magnesium oxide (MgO) (Fm-3m), fluorine–fluorine defect pair (FO–FO), charge +1, spin 1/2, about D2h symmetry, nucleus: Mg with 5 O at 2.04 to 2.10 Å and 1 F at 2.19 Å, 3.09 Å from the atom with the most spin, mean of 4 alike / HSE (remark: this charge is never the stable one; the isotropic part lacks core polarization) / smallest-magnitude principal value of the ²⁵Mg hyperfine tensor -10.1 MHz / principal value of A(²⁵Mg) with the second-largest magnitude -10.1 MHz / largest-magnitude principal value of the ²⁵Mg hyperfine tensor -11.2 MHz